We ran DFT (r2SCAN) on substitutional Ta on the Li site (Ta_Li) in ilmenite-type lithium niobate (1/8 substitution) and found that its lattice constant a is 5.168 Å, its lattice constant c is 14.44 Å, its mean distance from the doped site to its 6 nearest neighbours is 2.011 Å and its change in volume per atom is 1.214 %.

We ran DFT (r2SCAN) on substitutional Al on the Ge site (Al_Ge) in AsGe3LaRh6 (space group P-6m2, no. 187) (1/9 substitution) and found that its lattice constant a is 7.159 Å, its lattice constant c is 3.905 Å, its mean distance from the doped site to its 6 nearest neighbours is 2.547 Å and its change in volume per atom is -0.045 %.

When Mg6Sr2Zn3 (space group P-62m, no. 189) is calculated with DFT (r2SCAN), the lattice constant a is 8.579 Å, the lattice constant c is 4.445 Å, the density is 3.031 g/cm³, the mean distance to the nearest neighbour is 2.872 Å and the shortest distance between two atoms is 2.708 Å.

We ran DFT (r2SCAN) on substitutional Cu on the Au site (Cu_Au) in AlAu2Zr3 (space group Fd-3m, no. 227) (1/8 substitution) and found that its lattice constant a is 12.31 Å, its mean distance from the doped site to its 12 nearest neighbours is 2.867 Å and its change in volume per atom is -1.191 %.

We ran DFT (r2SCAN) on P substituting for O in Ti6O (space group C2/m) (1 in 4) and found that its lattice constant a is 5.143 Å, its lattice constant b is 8.928 Å, its lattice constant c is 4.839 Å, its mean distance from the doped site to its 6 nearest neighbours is 2.302 Å and its change in volume per atom is 3.798 %.

When substitutional Ge on the As site (Ge_As) (site 2 of 2) in As2Ga6P3Sb (space group Cm, no. 8) (1/6 substitution) is calculated with DFT (r2SCAN), the lattice constant a is 13.29 Å, the lattice constant b is 3.954 Å, the lattice constant c is 11.34 Å, the mean distance from the doped site to its 4 nearest neighbours is 2.397 Å and the change in volume per atom is -0.007 %.

We ran DFT-PBEsol on Co substituting for Mo in MoIr3 (space group P63/mmc) (25% Co) and found that its lattice constant a is 5.458 Å, its lattice constant c is 4.350 Å, its mean distance from the doped site to its 12 nearest neighbours is 2.705 Å and its change in volume per atom is -1.275 %.

We ran DFT (r2SCAN) on Co substituting for Ni in Ti3Ni2Si4 (space group C2/m) (1 in 8) and found that its lattice constant a is 9.392 Å, its lattice constant b is 3.810 Å, its lattice constant c is 7.289 Å, its mean distance from the doped site to its 4 nearest neighbours is 2.225 Å and its change in volume per atom is 0.164 %.